Computed values

Formula  Space group  System  Functional  Remark  Result  measured
aqueous [Fe(CN)2(H2O)4]⁺ ion  -  octahedral, sextet, ligand bound by 2 C; ligand, in any protonation state: cyanide  B3LYP-D4/C-PCM with no outer waters  -  bond length between Fe and the ligand C atom 2.099 angstrom; minimum Fe–O(H2O) bond distance 2.075 angstrom; maximum Fe–O(water) bond length 2.125 angstrom  -
palladium trifluoride  R-3c, No. 167  -  RPBE//rev-vdW-DF2  not checked against measurements; counts from a falsely ferromagnetic state of an element; open d shells are described poorly without a U  harmonic-phonon reaction free energy for formation from solid Pd and F2 gas (200 °C, 1 bar) -0.861 eV/atom; harmonic-phonon reaction free energy for formation from solid Pd and F2 gas (300 °C, 1 bar) -0.803 eV/atom; harmonic-phonon reaction free energy for formation from solid Pd and F2 gas (400 °C, 1 bar) -0.745 eV/atom  -
HF-mediated Si–N bond breaking with H3O⁺ participation in the Si(NH2)2(OH)-N(SiH3)2 cluster model of SiN_x in aqueous media  -  associative mechanism, 3 additional explicit waters, preformed etchant complex at 1 mol/L  LC-ωPBE-D3(BJ)/SMD//B3LYP-D4  this method missed its lab check; the change with temperature is unreliable; probably overstates the barrier, as another protonated group would leave first; ωB97M-V's Si-N barriers are far below those from measured etch rates  log10(k_Eyring/s⁻¹) per bond at 80 °C with 1 mol/L pre-associated etchant 6.7  -
thermal ALD of TiAl on Al-terminated γ-TiAl(110) from TiCl4, then Al(N(CH3)2)3, then H2  -  doses: 10 Pa for 2 s then 100 Pa for 10 s then 100 Pa for 10 s, with 5 s purges  a mean-field microkinetic model on rev-vdW-DF2 (worse than guessing on published processes)  this model missed its lab check; saturation is unsure, as dense layers rebuild the surface; no growth of TiAl, with solid TiC favoured; that may be false, as this functional puts deposition too far uphill  net Al deposition per ALD cycle at 300 °C -0.097 atoms/nm²; net Ti deposition per ALD cycle at 300 °C -0.096 atoms/nm²  -
RuCp2 adsorbed on amorphous HfO2 with 6.7 F per nm²  -  0.84 intact molecules per nm²  RPA+rSE@PBEsol//r²SCAN+rVV10  not checked against measurements; one small patch, and a learned potential made the glass; the surface is metastable, as it has a lower form  adsorption energy E_ads (negative = exothermic) -1.07 eV  -
titanium(0001) surface  P63/mmc, No. 194  reconstruction not included  r²SCAN+rVV10 on rescaled PBEsol geometries  not checked against measurements  specific surface energy 2.40 J m⁻²  Ti (phase not stated): mean surface energy = 1.69 J/m² (at the melting point)
CHC adlayer on the Si-terminated TaSi2(10-12) surface  -  supercell area of 1.53 nm²  optB88-vdW//rev-vdW-DF2  not checked against measurements; the surface itself rearranges  adsorbate formation energy averaged over the layer, 6.5 nm⁻², with chemical potentials set by CH4(g) and H2(g) 2.79 eV; adsorbate formation energy averaged over the layer, 9.2 nm⁻², with chemical potentials set by CH4(g) and H2(g) 3.02 eV; adsorbate formation energy averaged over the layer, 11.8 nm⁻², with chemical potentials set by CH4(g) and H2(g) 3.35 eV  -
CuAu-I ordered InGaAs2  -  substitutional Ir on the Ga site, μ_tot(q = +1) = 1 μB, μ_tot(q = 0) = 2 μB  DD-r²SCAN  the spin is unsure  ε(+1/0) − E_v 0.42 eV; E_c − ε(+1/0) 0.23 eV  -